First-principles data

[DFT-PBEsol] shandite Co3Sn2S2, neutral antisite Co on the Sn sublattice (Co_{Sn}) (6-fold site), 28-atom simulation cell (remark: doubtful: the moment doesn't fit the electron count, so bands are partly filled on this k-mesh): net magnetic moment of the simulation cell (spin only) = 3.968 Bohr magnetons, largest local magnetic moment (spin contribution) = 2.088 Bohr magnetons
[rev-vdW-DF2] SnGeSe2 [P21/m]: volume = 25.6 Å3/atom
[DFT-r2SCAN] Si4GeC3 [P-43m]: volume = 12.7 Å3/atom
[PW91] SbVTe4 [Pmn2_1, No. 31], (100) slab, slab thickness = 7.2 Å (remark: doubtful: it includes the strain energy of another functional's geometry): γ_surf = 0.08 J m⁻²